Calculated properties

r2SCAN predicts that a two-dimensional (2D) nanosheet of ScAlCl₆ (under an in-plane biaxial strain of +1.5%) (remark: doubtful) has a harmonic mean of the directional hole effective masses of 1.624 m0.
TASK predicts that C₆H₁₁F₆N₂P (space group P2₁/c) (remark: doubtful) has a harmonic mean of the directional hole effective masses of 8.463 m0.